First-principles data

1. initially bare Au(100), after adsorbing 11.9 F per nm², 1.34 nm² cell: r2SCAN+rVV10 (remark: a rebuilt layer, which a real surface needn't reach) mean q_Bader(Au) before modification, lifted surface Au bonded to 2 added F atoms -0.04 e, ⟨q_Bader⟩ after modification, lifted surface Au bonded to 2 added F 0.75 e, mean length before the modification step of the back bonds to gold that remain intact, at a lifted surface gold atom bonded to 2 of the added fluorine atoms 2.899 Å, bond length d_avg after modification (unbroken backbonds to Au neighbors, lifted surface Au coordinated to 2 added F) 2.782 Å
2. a rearranged form of hydroxylated tetragonal SrTiO3(001), SrO-ended, with OH that bridge two Sr and lattice OH, after adsorbing 5.0 HF per nm², 1.21 nm² cell: r2SCAN+rVV10 (remark: a rebuilt layer, which a real surface needn't reach) initial-state mean Bader charge of the surface titanium atoms that go on to bond 1 added F 2.33 e, avg. Bader partial charge, surface Ti carrying 1 added F, after modification 2.32 e, initial mean bond distance to back-bonded O neighbors, intact bonds, for surface Ti that takes up 1 added F 1.930 Å, mean Ti–O back-bond length after modification, intact back bonds of surface Ti bonded to 1 added F 1.924 Å
3. HCl-loaded (8.6 per nm²) AlN(10-10) with one NH2 bound to each top Al and one H bound to each top N, 0.93 nm² surface cell: r2SCAN+rVV10 (remark: a rebuilt layer, which a real surface needn't reach) mean q_Bader(Al) before modification, lifted surface Al bonded to 3 added Cl atoms 2.51 e, ⟨q_Bader⟩ after modification, lifted surface Al bonded to 3 added Cl 2.52 e
4. clean rutile GeO2(110) surface after O → 2 Br exchange at 3.7 O sites per nm², 1.07 nm² surface cell: r2SCAN+rVV10 (remark: a rebuilt layer, which a real surface needn't reach; sensitive to the slab's thickness; this coverage is unstable against its neighbours, or a lower structure was missed) mean q_Bader(Ge) before modification, lifted surface Ge bonded to 3 added Br atoms 2.56 e, ⟨q_Bader⟩ after modification, lifted surface Ge bonded to 3 added Br 1.83 e
5. GaN(10-10), with one F on each top Ga and one H on each top N, after replacing 3.0 N per nm² by 3 F each, 0.99 nm² cell: r2SCAN+rVV10 (remark: a rebuilt layer, which a real surface needn't reach) initial-state mean Bader charge of the surface gallium atoms that go on to bond 1 added F 1.73 e, avg. Bader partial charge, surface Ga carrying 1 added F, after modification 1.79 e, initial mean bond distance to back-bonded N neighbors, intact bonds, for surface Ga that takes up 1 added F 1.941 Å, mean Ga–N back-bond length after modification, intact back bonds of surface Ga bonded to 1 added F 1.939 Å
6. initially bare Si(111), with adatoms and rest atoms (2×2), after adsorbing 7.8 Cl per nm², 1.53 nm² cell: r2SCAN+rVV10 (remark: a rebuilt layer, which a real surface needn't reach) initial-state mean Bader charge of the surface silicon atoms that go on to bond 1 added Cl 0.01 e, avg. Bader partial charge, surface Si carrying 1 added Cl, after modification 0.70 e, avg. Si-Si back bond length, surface before modification, intact bonds, surface Si with 1 added Cl 2.394 Å, average backbond length to Si after the modification for surface Si bound to 1 of the added Cl (intact backbonds only) 2.347 Å
7. 6.0 nm⁻² HF adsorbed on β-Si3N4(10-10) with 4.5 nm⁻² NH2 and 4.5 nm⁻² NH, 1.32 nm² surface cell: r2SCAN+rVV10 initial-state mean Bader charge of the surface nitrogen atoms that go on to bond 1 added H -1.57 e, avg. Bader partial charge, surface N carrying 1 added H, after modification -1.11 e